Calculations on rhombohedral BaZr4(AsO4)6 [R-3] with r²SCAN yield a formation energy from the elements of -2.33 eV per atom.
With r²SCAN, we obtain for L10 TiGa a formation energy from the elements of -0.53 eV per atom.
Calculations on rhombohedral Ba2CrNbO6 [R-3m] with r²SCAN yield a formation energy from the elements of -3.01 eV per atom.
Calculations on trigonal Ge3TeSe2 [P3m1] with r²SCANh yield a formation energy from the elements of -0.10 eV per atom.
Calculations on T2-MgAl2C2 with HSE yield a formation energy from the elements of -0.14 eV per atom.
With r²SCAN, we obtain for orthorhombic CaSc4O6 [Cmcm] a formation energy from the elements of -3.47 eV per atom.
Calculations on perovskite ZnGeO3 [Pnma] with r²SCAN+rVV10 yield a formation energy from the elements of -1.75 eV per atom.
Calculations on orthorhombic NdGaO3 with r²SCAN yield a formation energy from the elements of -2.93 eV per atom.
With r²SCAN, we obtain for hexagonal HfRh3Ge2 [P6_3/mmc] a formation energy from the elements of -0.79 eV per atom.
With r²SCAN, we obtain for orthorhombic Hf3Co4Si4 [Immm] (non-spin-polarized) a formation energy from the elements of -0.73 eV per atom.
Calculations on LiYMo2O8 [P-1] with r²SCAN yield a formation energy from the elements of -2.60 eV per atom.
With r²SCAN, we obtain for orthorhombic Ti3Ta2B6 [Cmmm] a formation energy from the elements of -0.96 eV per atom.